Calculations on PbGe9 (space group I-4m2, tetragonal) with MACE-MPA-0 (machine-learned potential) yield a lowest optical phonon at the zone centre (negative if imaginary) of 41.52 cm⁻¹.

Calculations on Cs2SnTeO6 (space group R3, rhombohedral) with r²SCAN yield a volume of 20 Å³/atom.

With MACE-MPA-0 (machine-learned potential), we obtain for Ba3ZnO4 (space group Cmmm, orthorhombic) an energy of formation of -2.1 eV/atom.

Calculations on BaTaNO2 (space group P4mm, tetragonal) with PBEsol yield an energy of formation of -2.5 eV/atom.

Calculations on CsLiO (space group P4/nmm) with LDA (remark: doubtful: it includes the strain energy of another functional's geometry) yield an energy of formation of -1.6 eV/atom.

Calculations on K2ThCu2S4 (space group C2/m, monoclinic) with HISS (remark: without LO-TO splitting) yield a top optical phonon of 316 cm-1.

Calculations on Cu2ZnCl4 (space group P-42m, tetragonal) with LDA yield a volume of 20 Å³/atom.

Calculations on LaPbO2Br (space group I4mm, tetragonal) (+1% isotropic strain within the (001) plane) with MACE-MPA-0 (machine-learned potential) yield an energy relative to the unstrained cell of 1.708 meV/atom and a mean in-plane stress, positive in tension of 1.194 GPa.